First-principles data

* Si(100)-(2×1), with one H on each dimer atom, band of the antisymmetric deformation of CH3 bonded to C (2 modes per cell) at the reacting site after the step Si-H* + Si(nPr)Cl3 → Si-Si(nPr)Cl2* + HCl, 1.2 nm² cell: r²SCAN+rVV10 (remark: not checked against measurements; this method's intensities are noisy on Si and Ge, and weak ones by twofold or more; the product may have lower forms) infrared intensity per cell for polarization perpendicular to the surface 4.7 km/mol
* α-cristobalite SiO2(101) surface with 4.9 single silanol groups per nm², band of the O-H stretch of weakly hydrogen-bonded OH bonded to Si (the lower in wavenumber of 2 such; one mode per cell) at the reacting site after the step O-H* + HfCl4 → O-HfCl3* + HCl, A_cell = 1.6 nm²: r²SCAN+rVV10 (remark: not checked against measurements; the product may have lower forms) infrared intensity per cell for polarization perpendicular to the surface 110 km/mol